Computed values

* Zn2GaPN4 (I-4): r2SCAN+rVV10 magnetic moment 0.00 μB per atom
* EuGeO3 (Pm-3m): r2SCAN (remark: the magnetic order is undecided) magnetic moment 1.36 μB per atom
* rubidium thiocyanate (Pbcm): r2SCAN magnetic moment 0.00 μB per atom
* EuNi2Pt3 (P6/mmm): r2SCAN magnetic moment 0.85 μB per atom
* MgHfF6 (Fm-3m): r2SCAN+rVV10 magnetic moment 0.00 μB per atom
* Zr9Ti (Amm2): r2SCAN magnetic moment 0.00 μB per atom
* Rb2U3O10 (I4/mmm): r2SCAN magnetic moment 0.00 μB per atom
* RbFeO(SO4) (P2_1): HSE06 magnetic moment 0.00 μB per atom